crystal, symmetry, case, method, remark, surface formation energy [J m-2]
NbTa4C5(001) slab, "I4/m, tetragonal", 4.4 Å thick layer, HSE, doubtful: it includes the strain energy of another functional's geometry, 1.9